r2SCAN+U+rVV10, with HSE06's ε∞ run on monoclinic ordered Cs0.5K0.5FeSiO4 (P2_1) finished: maximum longitudinal piezoelectric voltage coefficient = 87.2 mV m/N, max. k_t² = 6.4 %, highest piezoelectric coupling k² for thickness-shear vibration = 4.2 %, maximum piezoelectric energy-harvesting FOM (e31,f)²/(ε_0ε_r) = 3.3 GPa
r2SCAN+U, with HSE06's ε∞ run on Bi2FeGaO6 (Pc) finished: maximum longitudinal piezoelectric voltage coefficient = 133.5 mV m/N, max. k_t² = 38.8 %, highest piezoelectric coupling k² for thickness-shear vibration = 65.9 %, maximum piezoelectric energy-harvesting FOM (e31,f)²/(ε_0ε_r) = 71.1 GPa